Calculated properties

According to HSE06, Rh substituting for Ir in Rb3IrO4 (space group I4/mmm) (1 in 4) (remark: doubtful) has a calculated widest gap near the Fermi level of 1.103 eV.
According to HSE06, the (110) surface of RhCo (space group P4mm) (7.4 Å film) has a magnetic moment of 1.7 μB/atom.
According to HSE12, the neutral Se vacancy in a sheet of Sn3S4Se2 (36 atoms/cell) (remark: doubtful) has a net spin moment of the cell of 0.000 μB.
According to PBEsol, Cr replacing Au in L12-ordered Au3Cu (16.7% Cr substitution) has a density of states within about 0.4 eV of the Fermi level of 0.359 states/eV per atom, a spin polarisation near the Fermi level of 4.96 %, a net spin moment of the cell of 4.357 μB and a largest spin moment on one atom of 3.721 μB.
According to optPBE-vdW, a sheet of InAlS3 (space group C2/m) (2 layers) has a cleavage energy of 0.3 J/m2.
At the HSE06 level, the Ag2PbBr4 (110) surface (space group C2/m) (12.7 Å thick) shows an electron affinity of 3.3 eV.
According to r2SCAN, V3AsN (space group Cmcm) has a lattice constant a of 3.137 Å, a lattice constant b of 10.02 Å and a lattice constant c of 7.527 Å.
At the r2SCAN level, ZnCd3Hg2S4Se2 (space group P1) shows an electron effective mass of 0.08 m_e.